Q: What does r²SCAN give for a Zn atom (bonded to 3 O; 3.88 Å from the defect) at an O vacancy holding one H (charge -1; as H on metal; the missing O was bonded to 1 Ga and 2 Zn; nearest metals Zn at 1.6 Å, Ga at 1.7 Å, Zn at 2.1 Å, Zn at 2.8 Å and Zn at 3.7 Å) in underdense amorphous InGaZnO4 of density 5.24 g/cm³ (remark: not checked against measurements; a learned potential made the glass; it may ionize in a larger cell; metals trap two of the electrons, and in HSE06 such forms are almost never as stable as charge +1; without the cell's charged background, about 0.2 eV higher per unit of positive charge; with the core hole its sign may differ)?
A: The initial-state Zn 1s core-level shift (CLS) from the mean Zn binding energy in the defect-free film is 0.26 eV and the initial-state Zn 1s core-level binding energy shift relative to the same atom in the defect-free structure is 0.06 eV.

Task: estimate the r²SCAN result for a Zn atom (bonded to 4 O; 3.98 Å from the defect) at an O vacancy holding one H (charge -1; as H on metal; the missing O was bonded to 1 In and 3 Zn; nearest metals Zn at 2.0 Å, Zn at 2.1 Å, Zn at 2.4 Å, In at 2.5 Å and Zn at 3.1 Å) in amorphous In-Zn-O with In:Zn = 1:3 (remark: not checked against measurements; a learned potential made the glass; it may ionize in a larger cell; metals trap two of the electrons, and in HSE06 such forms are almost never as stable as charge +1; includes a lasting rearrangement of the glass; without the cell's charged background, about 0.2 eV higher per unit of positive charge; with the core hole its sign may differ).
Answer: initial-state Zn 1s core-level shift (CLS) from the mean Zn binding energy in the defect-free film 0.08 eV and initial-state Zn 1s core-level binding energy shift relative to the same atom in the defect-free structure 0.26 eV